Computed values

Q: What does DFT-HSE06 give for a C$_{O}$ center in monoclinic gallia (O site surrounded by 3 Ga atoms averaging 1.87 Å away, m$_{tot}$(q = +1) = 1 μB, m$_{tot}$(q = 0) = 0 μB) (remark: one charge is never the lowest (negative U))?
A: The charge-state transition level (+1/0) referenced to the VBM is 1.90 eV and the charge-state transition level (+1/0) under the CBM is 2.30 eV.